When a (210)-oriented surface of HgAuSeF (Pmma) is calculated with r2SCAN meta-GGA (remark: perhaps lowered by a distortion), the surface energy γ is 0.11 J m-2.

When K2WSe4 (Pnma) is calculated with r2SCAN's bands fitted to HSE06's (with spin-orbit coupling), the band gap used in the calculation (HSE06 with spin-orbit coupling) is 1.78 eV.

When TiNbO4 (Cmmm) is calculated with r2SCAN meta-GGA, the bulk modulus B0 is 228 GPa.

When orthorhombic BaSi2 (Pnma) is calculated with Boltzmann equation in the hybrid HSE06, the HSE06 BTE fraction of phonon thermal conductivity arising from intermode tunneling at room temperature is 7.38 %, the κL anisotropy (max/min) at room temperature from the HSE06 phonon BTE is 1.26, the κL along the lowest-κ direction at room temperature (HSE06, BTE) is 1.17 W m⁻¹ K⁻¹, the HSE06-BTE average phonon linewidth normalized by frequency at room temperature is 2.62 % and the Tr(κph)/3 at room temperature at the HSE06 level is 1.32 W m⁻¹ K⁻¹. Experimentally, it has a thermal conductivity of 1.55 W/(m K) (293 K).

We ran Boltzmann equation in r2SCAN on antiperovskite Ca3BiN and found that its off-diagonal share of the lattice thermal conductivity at room temperature from r2SCAN Boltzmann transport is 5.38 %, its κph anisotropy ratio (max/min, 300 K, r2SCAN-BTE) is 1.00, its r2SCAN BTE phonon thermal conductivity κph in the direction of poorest heat conduction at room temperature is 5.11 W m⁻¹ K⁻¹, its average frequency-normalised phonon linewidth at room temperature (Boltzmann transport, r2SCAN) is 2.06 %, its mean κ_lat at room temperature obtained by solving the phonon Boltzmann equation with r2SCAN force constants is 5.11 W m⁻¹ K⁻¹ and its average lattice thermal conductivity at room temperature for a grain size of 50 nm (r2SCAN) is 3.4 W m⁻¹ K⁻¹.

We ran Boltzmann equation in r2SCAN+rVV10 on Sr2PBr (R-3m) and found that its off-diagonal share of the lattice thermal conductivity at room temperature from r2SCAN Boltzmann transport is 2.53 %, its r2SCAN+rVV10 anisotropy ratio (max/min) of the lattice thermal conductivity at room temperature is 1.62, its minimum over directions of the lattice thermal conductivity (LTC) at room temperature using r²SCAN with a dispersion correction is 1.77 W m⁻¹ K⁻¹, its mode-averaged phonon linewidth normalized by frequency at room temperature in r2SCAN with van der Waals corrections is 1.7 % and its mean κ_lat at room temperature obtained by solving the phonon Boltzmann equation with r2SCAN force constants is 2.51 W m⁻¹ K⁻¹.

We ran r2SCAN meta-GGA on Zr4Al2S (I-42d) and found that its net magnetization is 0.00 μB/atom.

We ran r2SCAN+U+rVV10 on melilite-type Ba2CoGe2O7 and found that its calculated min. direct gap is 2.83 eV.

We ran r2SCAN+rVV10 on Li2HgSiTe4 (I-42m) and found that its mean atomic volume is 29.9 Å³/atom.

When Li2CN2 (I4/mmm) is calculated with r2SCAN meta-GGA, the κL along the highest-κ direction at room temperature (r2SCAN, BTE) is 16.25 W m⁻¹ K⁻¹.

We ran r2SCAN meta-GGA on UFe2Si2 (I4/mmm) and found that its net magnetization is 0.43 μB/atom.

We ran r2SCAN meta-GGA on Ti4NbGe3 (P-31m) and found that its bulk modulus B0 is 145 GPa.